Computed values

At the ωB97X-D3(BJ) level, gaseous YCl3(py)⁺ (doublet, cation of: trichloro(pyridine)yttrium) shows a shortest Y-Cl distance (center to ligand) of 2.399 Å, a longest Y-Cl distance (center to ligand) of 2.548 Å, a Y-N distance of 2.333 Å, a smallest Cl-Y-Cl angle of 62 degrees, a largest Cl-Y-Cl angle of 131 degrees and a smallest Cl-Y-N angle of 109 degrees.